DFT (PBEsol) run on SrCaSi4 (P-3m1), Sc substituting for Ca, 1 in 4 finished: density of states N(E) averaged over approximately EF ± 0.4 eV = 0.263 states/eV per atom
r2SCAN meta-GGA run on Ba₄SrGaAl₅ (P6̄m2), neutral aluminum monovacancy (V_Al) (3-fold site), simulation box of 33 atoms finished: density of states N(E) averaged over approximately EF ± 0.4 eV = 0.623 states/eV per atom
DFT (PBEsol) run on Y₂Co₂Ga (P4/mbm) (remark: doubtful: it relaxed to a cell whose proportions differ from the given one's by over 8%) finished: density of states N(E) averaged over approximately EF ± 0.4 eV = 0.933 states/eV per atom, spin polarization near EF = -11.32 %, highest spin magnetic moment among all atomic sites = 0.382 μ_B
r2SCAN meta-GGA run on Hf₃NbC₂Si₂ (P3m1), neutral niobium antisite on the hafnium site (Nb_Hf) (site 1 of 3), simulation box of 32 atoms finished: density of states N(E) averaged over approximately EF ± 0.4 eV = 0.375 states/eV per atom
r2SCAN meta-GGA run on TiTaSn₄ (I4/mcm), niobium at the titanium position (Nb_Ti), 1 of 4 replaced finished: density of states N(E) averaged over approximately EF ± 0.4 eV = 0.570 states/eV per atom
GAM run on MoAl₅ (P6₃22) finished: density of states N(E) averaged over approximately EF ± 0.4 eV = 0.200 states/eV per atom
HSE06 hybrid DFT run on SrLaAuGe (F-43m), Si substituting for Ge, 1 in 8 finished: density of states N(E) averaged over approximately EF ± 0.4 eV = 0.229 states/eV per atom
SOGGA run on Y₂GaTe (C2/c), aluminum at the gallium position (Al_Ga), 1 of 10 replaced finished: density of states N(E) averaged over approximately EF ± 0.4 eV = 0.611 states/eV per atom
DFT-LDA run on Mg2CdY3Au2Ag (Amm2) finished: density of states N(E) averaged over approximately EF ± 0.4 eV = 0.739 states/eV per atom
BEEF-vdW run on Hf₂Zr₂O (P4/mmm), neutral hafnium monovacancy (V_Hf) (14-fold site), simulation box of 40 atoms finished: density of states N(E) averaged over approximately EF ± 0.4 eV = 0.851 states/eV per atom
r2SCAN+SOC run on Ti₄AuAsN₂ (P6̄m2), germanium at the arsenic position (Ge_As), 1 of 4 replaced finished: density of states N(E) averaged over approximately EF ± 0.4 eV = 0.511 states/eV per atom
r2SCAN meta-GGA run on SrRu₂Ga₅ (C2/m) finished: density of states N(E) averaged over approximately EF ± 0.4 eV = 0.507 states/eV per atom
DFT (PBEsol) run on VCu₈ (I4/mmm) (remark: not the ground state) finished: density of states N(E) averaged over approximately EF ± 0.4 eV = 0.695 states/eV per atom, spin polarization near EF = 25.71 %, highest spin magnetic moment among all atomic sites = 1.678 μ_B
vdW-DF2 run on Mg₃Sc₂Au₂Zn (P4̄m2) finished: density of states N(E) averaged over approximately EF ± 0.4 eV = 0.524 states/eV per atom
WC run on Pt5GaAs (P4/mmm), Sn substituting for As, 1 in 4 finished: density of states N(E) averaged over approximately EF ± 0.4 eV = 0.322 states/eV per atom
DFT (PBEsol) run on Co₂Ru₄Ni₆Cu₃ (C2/m) finished: density of states N(E) averaged over approximately EF ± 0.4 eV = 1.202 states/eV per atom, spin polarization near EF = -12.74 %, highest spin magnetic moment among all atomic sites = 0.962 μ_B, E_mix (ref. Co₂Ni₂Cu and Ru₂Ni₂Cu, both P3̄m1) = 11.38 meV/atom
HSEsol run on Y₂IrAl₃ (P6₃/mmc), lanthanum at the yttrium position (La_Y), 1 of 12 replaced finished: density of states N(E) averaged over approximately EF ± 0.4 eV = 0.302 states/eV per atom
DFT (PBEsol) run on gamma-SrRh₂As₂, lead at the arsenic position (Pb_As), 1 of 10 replaced finished: density of states N(E) averaged over approximately EF ± 0.4 eV = 0.635 states/eV per atom
BEEF-vdW run on Ti₂MoGe₂Si₄ (C222) finished: density of states N(E) averaged over approximately EF ± 0.4 eV = 0.334 states/eV per atom
DFT (PBEsol) run on BaMnIrAs₂ (I4̄m2), neutral manganese monovacancy (V_Mn), simulation box of 25 atoms (remark: not the ground state) finished: density of states N(E) averaged over approximately EF ± 0.4 eV = 0.590 states/eV per atom, spin polarization near EF = -4.47 %, total magnetic moment per cell = 8.637 μ_B, highest spin magnetic moment among all atomic sites = 2.377 μ_B
HISS run on Ca6YSe8 (I4/mmm) finished: density of states N(E) averaged over approximately EF ± 0.4 eV = 0.357 states/eV per atom
DFT (PBEsol) run on AgZn₂GaO₄ (I4̄2m), neutral silver monovacancy (V_Ag), simulation box of 32 atoms finished: density of states N(E) averaged over approximately EF ± 0.4 eV = 0.426 states/eV per atom
HSE06 hybrid DFT run on PdAl₂ (Fm3̄m), lead at the palladium position (Pb_Pd), 1 of 16 replaced (remark: doubtful) finished: density of states N(E) averaged over approximately EF ± 0.4 eV = 0.288 states/eV per atom
HSE06 hybrid DFT run on Y₈AuGe₅ (I4̄), neutral yttrium monovacancy (V_Y) (next to 3 Ge), simulation box of 28 atoms finished: density of states N(E) averaged over approximately EF ± 0.4 eV = 0.383 states/eV per atom